YSc<sub>5</sub>Al<sub>6</sub> in Immm was studied in r²SCAN, where its DOS(E<sub>F</sub>) equals 0.35 per eV per atom.